Simulation summary

Compound	System	Theory	Remark	Result
V_O+NH near the interface of amorphous HfO2 on amorphous SiO2	distance from interface 1 into the amorphous HfO2: 1.2 Å	DFT-HSE06	one site in one model; not checked against measurements	energy released on binding a free NH radical (positive if bound), charge 0 throughout 6.88 eV; NH binding energy referenced to the isolated radical (EF at the conduction band edge EC of amorphous HfO2, positive if favorable) 6.88 eV
V_O+NH near the interface of amorphous SiO2 on amorphous InGaZnO4	distance from interface 1 into the amorphous SiO2: 0.3 Å	DFT-HSE06	one site in one model; a nearby site is lower; a lower state of another sort isn't counted; not checked against measurements	NH binding energy referenced to the isolated radical (EF at the conduction band edge EC of amorphous InGaZnO4, positive if favorable) 5.77 eV
V_O+NH near the interface of amorphous HfO2 on amorphous In2O3	distance from interface 1 into the amorphous HfO2: 1.0 Å	DFT-r2SCAN	one site in one model; a lower structure may be missing; the passivant doesn't stay bonded at the defect; the defect moves or rebonds away from this site; a nearby site is lower; a lower state of another sort isn't counted; includes a wider rearrangement of the stack; its depth differs with its charge; not checked against measurements	NH binding energy Eb (free-radical reference, EF at the a-In2O3 VBM, positive = bound) 5.69 eV; Eb(NH) (free-radical reference, EF at mid-gap of a-In2O3, positive if bound) 3.80 eV